DFT results

the gas-phase reaction Si(NHiPr)(OMe)3 → Si(OMe)3 + NHiPr by a collision-limit estimate on ωB97M(2)//PBE0-D3(BJ) (remark: not checked against measurements) -> log10 of an upper bound on the high-pressure rate constant in s⁻¹ at 200 °C -30.9, log10 of an upper bound on the high-pressure rate constant in s⁻¹ at 300 °C -21.9, log10 of an upper bound on the high-pressure rate constant in s⁻¹ at 400 °C -15.6